DFT results

Formula & Case & Method & Remark & Result \\
\hline
Cl-terminated Si₀.₅Ge₀.₅(100)-(2×1) (one Cl per dimer atom) & surface Ge atom (bonded to Cl and 2 Si, and to O of the adsorbate; 2.1 Å below the adsorbate-free surface's top heavy atom) beside reacted RuO4 (split into O2Ru (on Ge and Si), O (on Ge and Si) and O (on Si)), adsorbed at a surface density of 0.82 × 10¹⁴ per cm² & PBEsol ΔSCF on r2SCAN+rVV10 geometries & its lab check passed, but had no case like this; one random arrangement of the alloy; a 3p hole stands in for the 3d one; other products may be lower & binding energy Eb of the germanium 3d5/2 level with respect to the vacuum level of the surface without adsorbates (calibrated to one measured line) 36.05 eV; Ge 3d5/2 BE shift from the substrate signal 1.09 eV \\
(2×1)-reconstructed Ge(100) surface with one Ge–OH and one Ge–H per dimer, all Ge–OH on the same side of the row & surface Ge atom (bonded to H and 2 Ge, and to N of the adsorbate; 1.7 Å below the adsorbate-free surface's top heavy atom) beside reacted NF3 (split into F2N (on Ge) and F (on Ge)), adsorbed at a surface density of 0.78 × 10¹⁴ per cm² & r2SCAN ΔSCF on r2SCAN+rVV10 geometries & a 3p hole stands in for the 3d one; other products may be lower & binding energy Eb of the germanium 3d5/2 level with respect to the vacuum level of the surface without adsorbates (calibrated to one measured line) 34.64 eV; Ge 3d5/2 BE shift from the substrate signal 0.80 eV; initial-state contribution to the Ge 3d5/2 core-level shift relative to the substrate peak 0.37 eV; Ge 3d5/2 core-level shift from the substrate line (final-state part only) 0.43 eV \\
bare Ta(110) & Ge atom (in GeH; bonded to H, and to 4 Ta of the surface) of reacted GeH4 (split into GeH (on Ta) and 3 × H (on Ta)), coverage 0.81 per nm² & r2SCAN ΔSCF on r2SCAN+rVV10 geometries & its lab check passed, but had no case like this; a 3p hole stands in for the 3d one; other products may be lower & Ge 3d5/2 binding energy (referenced to the Fermi level, calibrated to one measured line) 28.04 eV \\
clean GaN(101̄0) & Ge atom (in GeH3; bonded to 3 H, and to N of the surface) of reacted GeH4 (split into GeH3 (on N) and H (on Ga)), adsorbed at a surface density of 1.01 × 10¹⁴ per cm² & HSE06 ΔSCF on r2SCAN+rVV10 geometries & its lab check passed, but had no case like this; a 3p hole stands in for the 3d one; other products may be lower & binding energy Eb of the germanium 3d5/2 level with respect to the vacuum level of the surface without adsorbates (calibrated to one measured line) 36.07 eV \\